Calculated properties

Within ωB97X-D3(BJ), gaseous WI5 (name: tungsten pentaiodide) is found to have a length of the shortest bond between central W and ligand I of 2.506 Å, a longest W(center)–I(ligand) distance of 2.602 Å, a narrowest I–W–I angle of 85 ° and a max. bond angle I-W-I of 148 °.